Calculated properties

r2SCAN shifted to the HSE06 gap predicts that Ga-1212 GaCu2EuSr2O7 has a refractive index at long wavelengths of 2.22, an electronic permittivity of 4.93, a refractive index at 589 nm of 2.45, a birefringence at long wavelengths of 0.394, a birefringence at 589 nm of 0.614 and an onset of direct absorption at 1 per μm of 2.61 eV. HSE06 gives Co5MnS8 [F-43m] a computed least direct gap of 2.02 eV. r2SCAN predicts that CdMnS2 [P3m1] has an energy above hull of 19 meV/atom, a cohesive energy of 3.50 eV/atom and a density of 4.10 g/cm³. r2SCAN gives the Ba-Ag-Al compound BaAg7Al5 [Imm2, orthorhombic] a width of hyperbolic range of 0.00 eV and a mean interband ε2 from 800 to 2500 nm of 53. r2SCAN gives actinium magnesium plutonium oxide (AcMgPuO6) [P312, trigonal] a sizes of spin moments (with spin-orbit coupling, Pu) of 1.07 μB and a net spin moment (with spin-orbit coupling) of 0.97 μB per formula unit. r2SCAN gives beta-ZrBaF6 an elastic constant (C44) of 58.1 GPa, an elastic constant (C55) of 20.8 GPa and an elastic constant (C66) of 17.4 GPa. r2SCAN+U gives strontium calcium cobalt fluoride (SrCaCoF6) [P-31c, trigonal] a computed band gap of 4.11 eV. r2SCAN predicts that tungsten boride (W2B) [I4/mcm, tetragonal] (remark: metallic, and in good metals electrons carry most of the heat) has a bulk over shear modulus of 2.07, a longitudinal sound speed of 5.79 km/s, a transverse sound speed of 3.14 km/s, a mean sound speed of 3.50 km/s, a Debye temperature of 452 K and a minimum lattice thermal conductivity of 1.3 W/(m K). When W2B (I4/mcm) is measured, the Debye temperature is 373 K (calorimetric, low-temperature specific heat). r2SCAN gives Mg5In2Al [I4/mmm] a plasma frequency of 7.66 eV, a rms Fermi velocity of 11.2 ×10⁵ m/s, a resistivity times mean free path of 9.93 ×10⁻¹⁶ Ω m², a lowest plasma frequency of 7.21 eV, a highest plasma frequency of 7.87 eV and a resistivity times mean free path along best axis of 9.56 ×10⁻¹⁶ Ω m². r2SCAN+SOC predicts that thallium protactinium fluoride (Tl2PaF7) [C2/c, monoclinic] has a r2SCAN gap with the coupling of 3.19 eV. r2SCAN predicts that the Co-Ir-Pt compound Co3IrPt4 [Pmma, orthorhombic] has an electrons per atom (filled shells, Co 3d) of 7.6, a band centre from the Fermi level (filled shells, Co 3d) of -2.92 eV, an electrons per atom (filled shells, Ir 5d) of 8.0, a band centre from the Fermi level (filled shells, Ir 5d) of -3.52 eV, an electrons per atom (filled shells, Pt 5d) of 9.0 and a band centre from the Fermi level (filled shells, Pt 5d) of -3.95 eV. r2SCAN+rVV10 shifted to the HSE06 gap predicts that potassium strontium indium bromide (KSr2InBr6) [R3, rhombohedral] has a refractive index at 589 nm (across c) of 1.84 and a refractive index at 589 nm (along c) of 1.82.